First-principles data

- As2Te2Se [P21/c]: r2SCAN+rVV10 volume 29.0 Å³/atom
- CsI2Cl5 [P-1], (101) surface: r2SCAN+rVV10 surface energy 0.16 J/m2
- Li2PtSi [P4/mmm]: PBEsol density 7.56 g/cm³, energy above competing phases 304 meV/atom, states at Fermi level 0.27 per eV per atom
- PbCu2WO6 [Pbca], temperature: 300: r2SCAN+U share of the heat-carrying phonons' scattering that is by four-phonon collisions at 300 K by the Boltzmann equation in r2SCAN+U 18.0 %, free path beyond which half of the heat is carried at 300 K by the Boltzmann equation in r2SCAN+U 3.7 nm
- InSn4 [P6/mmm]: r2SCAN energy of formation 0.10 eV/atom
- MnPtO4 [I41md]: HSE06 computed band gap 1.33 eV
- Na6Mg3CrSi2O12 [P1]: r2SCAN+U density 2.75 g/cm³, energy above competing phases 34 meV/atom
- CaTiTeO6 [P312]: HSE06 net moment 0.00 μB/atom
- Mo2BC [Cmcm]: PBEsol shear modulus 201 GPa, Young's modulus 504 GPa; vs experimental value: Young's modulus 460 GPa (orthorhombic)
- W4Re2C5 [R3m]: r2SCAN density 16.40 g/cm³, energy above competing phases 58 meV/atom, cohesive energy 7.82 eV/atom, states at Fermi level 0.27 per eV per atom
- CuO [P42/mmc], temperature: 300: r2SCAN+U share of the heat-carrying phonons' scattering that is by four-phonon collisions at 300 K by the Boltzmann equation in r2SCAN+U 9.5 %, free path beyond which half of the heat is carried at 300 K by the Boltzmann equation in r2SCAN+U 79.5 nm, rise in the lattice thermal conductivity in r2SCAN+U at 300 K with one isotope of each element 3.9 %
- RbGdTi2O6 [Cmc21]: a learned potential, harmonic, on a structure that the potential relaxed and DFT didn't lowest optical phonon at Γ (negative if imaginary) by a learned potential 84 cm⁻¹, highest phonon at Γ without the LO shift by a learned potential 827 cm⁻¹, lowest phonon among the waves that double the cell (negative if imaginary) by a learned potential 66 cm⁻¹, most imaginary phonon (negative, or 0 if there is none) by a learned potential 0 cm⁻¹, top of the phonon spectrum by a learned potential 864 cm⁻¹, mean phonon frequency by a learned potential 341 cm⁻¹
- MgAlSiP3 [C222]: GW (G0W0 from r2SCAN) computed band gap 2.26 eV
- NaMg4V3O12 [I-42d]: r2SCAN net moment 0.00 μB/atom
- K2Hg2CdS4 [Pbcn]: r2SCAN+rVV10 shear modulus 14 GPa, Young's modulus 37 GPa
- KDyTe2 [R-3m]: r2SCAN+rVV10 volume 34.8 Å³/atom